Simulation summary

compound	case	functional	remark	result
N on O's site in amorphous In-Ga-Zn oxide (In:Ga:Zn = 2:3:1)	at an O site originally bonded to Ga at 1.91 Å, Zn at 1.95 Å, Zn at 1.98 Å, In at 2.20 Å	HISS	a learned potential made the glass; not checked against measurements, and a related check on crystals missed; one site in one model; includes a lasting rearrangement of the glass	transition level ε(1+/1−) measured down from the CBM 1.66 eV; transition level ε(1+/1−) measured from the VBM 2.00 eV
V_O in amorphous In-Ga-Zn-O (In:Ga:Zn = 1:4:1 at. ratio)	4-site average, 2 Ga + 1 Zn around O	HSE	a learned potential made the glass; not checked against measurements; the RPA puts such levels lower in energy; some of its traps are shallow in r2SCAN, and may ionise in a larger cell	transition level ε(2+/0) measured down from the CBM 0.32 eV; thermodynamic transition level ε(+2/0) measured downwards from the CBM, after any downhill hop in each charge state 0.10 eV; ε(+2/0) below the CBM, with both charge states at the same site 0.32 eV
interstitial oxygen in amorphous indium zinc oxide (In:Zn = 5:1)	at a site where it rests at charge 0 as a peroxide ion, with O bonded to In at 2.24 Å, In at 2.26 Å, In at 2.48 Å, and O bonded to Zn at 1.99 Å, In at 2.16 Å, In at 2.47 Å	HSE06 (relaxed in HSE06)	a learned potential made the glass; not checked against measurements, and a related check on crystals missed; one site in one model; a lower form of another sort isn't counted	transition level ε(0/1−) measured down from the CBM 0.20 eV; transition level ε(1−/2−) measured down from the CBM 1.00 eV; transition level ε(0/1−) measured from the VBM 1.75 eV; transition level ε(1−/2−) measured from the VBM 0.94 eV
O-site Cl dopant in a-InGaZnO<sub>4</sub>	O site originally coordinated by Zn (1.97 Å) and three In (2.06, 2.20 and 2.21 Å)	HSE06 (relaxed in HSE06)	a learned potential made the glass; not checked against measurements; one site in one model	transition level ε(1+/1−) measured down from the CBM -0.38 eV